Simulation summary

silver zinc aluminum selenide (AgZn2AlSe4) (I-42m), vacant Se site by HSE06 -> charge-state transition level (0/+2) referenced to the VBM 0.99 eV, charge-state transition level (0/+2) under the CBM 1.22 eV
ordered Cd0.25Zn0.75Te (P-43m), Te-on-Cd antisite defect by r2SCAN+rVV10 with HSE06 band edges (remark: further charges may be stable) -> charge-state transition level (+1/+2) referenced to the VBM 0.27 eV, charge-state transition level (+1/+2) under the CBM 1.77 eV, charge-state transition level (0/+1) referenced to the VBM 0.56 eV, charge-state transition level (0/+1) under the CBM 1.48 eV, charge-state transition level (−2/0) referenced to the VBM 1.43 eV, charge-state transition level (−2/0) under the CBM 0.61 eV
ordered MgTe0.25Se0.5S0.25 (P-4m2), vacant Te site by r2SCAN+rVV10 with HSE06 band edges -> unpaired electron count at charge +2 0.00, unpaired electron count at charge +1 1, unpaired electron count at charge 0 0.00, unpaired electron count at charge -1 1
D022 VNi3 (I4/mmm), (112)-oriented surface, VNi3 termination above VNi3 by r²SCAN -> displacement of surface vanadium atoms away from the middle of the slab -0.10 angstrom, displacement of surface nickel atoms away from the middle of the slab -0.02 angstrom
rubidium yttrium oxide (RbYO2) (R-3m), Rb interstitial by DD-RSH-CAM (remark: further charges may be stable) -> charge-state transition level (0/+1) referenced to the VBM 6.39 eV, charge-state transition level (0/+1) under the CBM 0.42 eV
LuGG garnet, vacant O site, growth conditions giving the lowest defect formation energy by r2SCAN with HSE06 band edges (remark: further charges may be stable) -> defect formation energy at mid-gap 0.86 eV
Y-Fe-Rh-Ga compound YFeRh4Ga2 (P4/mmm), (001)-oriented surface, 2 Rh termination above FeGa and, on the other side, YGa termination above 2 Rh by r²SCAN -> average surface energy of the two slab faces 1.74 J/m^2, mean surface stress (f_xx + f_yy)/2 (tension positive) 2.9 N/m
sinoite (disilicon dinitride oxide), vacant N site neighboring B on the Si site by HSE06 (remark: B_Si–v_N(+2) can rearrange into a lower defect; B_Si–v_N can rearrange into a lower defect; shallow levels aren't counted) -> upper limit of the stable charge-state range 2 e
VSbO5 (C2/c), random-alloy phase by HSE06 -> bandgap calculated with spin–orbit coupling (SOC) 2.79 eV
KCN (Pmmn), (101) surface, ending in CN over K by r²SCAN -> direction-averaged surface stress (tensile positive) 0.0 N/m
ordered CuGaTe1.5S0.5 (C2), interstitial H, growth conditions giving the lowest defect formation energy by r2SCAN+rVV10 with HSE06 band edges -> defect formation energy at mid-gap 2.00 eV
Zn2GaPN4 (I-4), Mg on the Ga site by r2SCAN with HSE06 band edges (remark: further charges may be stable) -> charge-state transition level (−1/0) referenced to the VBM 0.44 eV, charge-state transition level (−1/0) under the CBM 3.44 eV
yttrium tungsten nitride (YWN3) (C2/c), (110)-oriented surface, a half layer of N termination above Y by r²SCAN -> γ_surf 1.1 J/m^2
C12H8Cu2N4S3 (P2/c) by r2SCAN+rVV10 -> layer thickness between outermost atomic planes 3.58 angstrom, stacking period per layer in the parent crystal 4.82 angstrom, distance of closest approach between atoms of different layers 2.77 angstrom
Ba3Mn2PtO9 (R-3m), (10-11) surface, ending in half a plane of BaO over Ba by r2SCAN+U -> γ_surf 0.8 J/m^2
BaMnP2O7 (P-1), (001)-oriented surface, BaO termination above PO2 by r2SCAN+U -> displacement of surface oxygen atoms away from the middle of the slab 0.16 angstrom, displacement of surface barium atoms away from the middle of the slab -0.53 angstrom
Nb0.381Sn0.619Se2 (P-3m1), random-alloy phase by r2SCAN+rVV10 -> mean separation between nearest-neighbor tin and selenium atoms 2.72 angstrom, mean separation between nearest-neighbor niobium and selenium atoms 2.63 angstrom
cesium europium sulfide (CsEuS2) (R-3m), (10-14)-oriented surface, S termination above CsEu by r2SCAN+rVV10 -> magnetization integrated within the sphere around each topmost Eu atom 6.34 μB
Sr-Mn-Bi compound SrMnBi2 (I4/mmm), Mo as a dilute alloying solute by r2SCAN+rVV10 (remark: it replaces Mn) -> enthalpy of solution at saturation 1.62 eV, volume change -4.6 Å³ per solute atom, impurity magnetic moment 2.5 μB
ordered MgSn0.5Si0.5P2 (I-4), As on the Si site by r2SCAN with HSE06 band edges -> emission linewidth at room temperature for hole capture by the 0 charge state 0.28 eV
La5Si3N9 (Cmce), (110)-oriented surface, a half layer of La4N4 termination above La, from the bulk band edges by r²SCAN -> valence band maximum below the vacuum level 2.6 eV
ZnInGaO4 (IGZO) (R3m), Rh on the Zn site by r2SCAN with HSE06 band edges (remark: further charges may be stable) -> charge-state transition level (+2/+3) referenced to the VBM 0.84 eV, charge-state transition level (+2/+3) under the CBM 2.17 eV, charge-state transition level (+1/+2) referenced to the VBM 1.41 eV, charge-state transition level (+1/+2) under the CBM 1.60 eV, charge-state transition level (0/+1) under the CBM 0.03 eV
GaAl2As3 (Cc), interstitial Al by r2SCAN with HSE06 band edges (remark: further charges may be stable) -> unpaired electron count at charge +3 0.00, unpaired electron count at charge +2 1, unpaired electron count at charge +1 0.00
1T-ZrS2 (P-3m1), S vacancy, in the growth that favours it most by r2SCAN+rVV10 with HSE06 band edges (remark: further charges may be stable) -> formation energy (charge +2, Fermi level at VBM) -0.29 eV